First-principles data

When CaPb2O2Cl2 [C2/m] is calculated with HSE, the computed smallest direct gap is 3.52 eV. We ran r²SCAN on Sr2Ru3O8 [C2/m] and found that its ω_max(Γ) without LO-TO splitting is 620 1/cm, its IR intensity ratio I_max/ΣI is 30 %, its integrated molar absorption coefficient of the strongest IR line is 3532 km/mol per formula unit and its volume-normalised total infrared band strength is 66.12 km/mol per Å³. We ran a learned potential, at 300 K with vibrations, on a structure that the potential relaxed and DFT didn't on Sc2TiO5 [Cmc21] and found that its MLIP atomic volume at 300 K with phonon contributions is 12.49 Å3/atom. We ran r2SCANh on TiGe2O6 [C2/c] and found that its formation enthalpy is -2.3 eV per atom. When Zn4TeS3 [P-43m] is calculated with a calculation of effective masses (r2SCAN on HSE06's structure, without spin-orbit coupling), the absolute CBM offset between spin channels is 0.00 eV, the energy of the next band above the CBM at the same k-point, relative to the CBM is 1.76 eV, the minimum splitting between the top two valence bands near the VBM is 0.00 eV, the mh* along the lightest direction is 0.73 m0, the effective hole mass mh* along the direction of largest mass is 0.73 m0 and the energy separation between the VBM and the opposite-spin valence band edge is 0.00 eV. When ordered Hg0.25Cd0.75 [P63/mmc] is calculated with r²SCAN, the ρ is 9.99 g cm⁻³, the energy relative to the most stable decomposition products is 7 meV atom⁻¹, the cohesive energy of the solid is 0.91 eV per atom and the total DOS at the Fermi energy is 0.28 per eV per atom. We ran r²SCAN on the (10-10) surface of Sr9Pb3O2 [P-3m1] and found that its surface energy is 0.6 J/m^2. When Al2CS [I-42d] is calculated with MPB, on r2SCAN with the gap of HSE06, the min. pitch of two adjacent waveguides operating at 1550 nm is 1688 nm. We ran r²SCAN on SrZn2BeO4 [I-42m] and found that its atomic volume is 11 Å3/atom. We ran GGA-PBEsol on V3Cr2B6(131) surface [Cmmm] (spin-unpolarized) and found that its surface energy is 3.2 J/m^2. We ran r²SCAN on Ti4Mn3Pt [Pmmm] and found that its computed VBM–CBM gap is 0.0 eV. We ran r2SCAN+rVV10 on ZnTiNb2O8 [C2/c] and found that its net magnetic moment μ is 0.0 μ_B/atom.